Compound	Symmetry	experimental value	Theory	Formation energy from the elements [eV per atom]
HfSiO4	Cmmm	HfSiO4 (hafnon (zircon structure), I41/amd): formation enthalpy = -2050.6 kJ/mol (298 K, drop solution calorimetry)	r²SCAN	-3.2